| Formula | Symmetry | Case | Theory | Remark | Result |
|---|---|---|---|---|---|
| Pt2Se3Te | P3m1 | - | r²SCAN+D3(BJ) | - | a-axis lattice constant 3.819 Å; lattice parameter c 20.57 Å |
| Sc2Te3 | Fddd | - | HLE17 | - | calculated bandgap 0.5 eV |
| LuVO3 | Pnma | (001) surface, 5.1 Å film | DFT-PBEsol | - | surface energy 1.6 J m⁻² |
| VRu3Ge2 | P4/mmm | - | hybrid DFT (HSE06) | doubtful: it includes the strain energy of another functional's geometry | formation enthalpy -0.5 eV atom⁻¹ |
| Al$_2$GaP$_3$ | C222$_1$, orthorhombic | - | DFT-PBEsol | - | formation enthalpy -0.5 eV atom⁻¹ |
| GaNiZr | P-62m, hexagonal | - | DFT (r2SCAN) | - | volume 16 Å³ per atom |
| ScSe$_7$Y$_4$ | Cm, monoclinic | - | DFT (r2SCAN) | - | a-axis lattice constant 13.18 Å; lattice parameter b 3.930 Å; lattice parameter c 12.05 Å |
| Na$_4$NpO$_5$ | I4/m, tetragonal | $\mathrm{Cl_{O}}$ (6-fold site), 1 in 15 | hybrid DFT (HSE06) | - | calculated highest occupied to lowest unoccupied eigenvalue gap 1.344 eV; total spin moment per cell 4 μ_B; highest spin magnetic moment among all atomic sites 2.168 μ_B |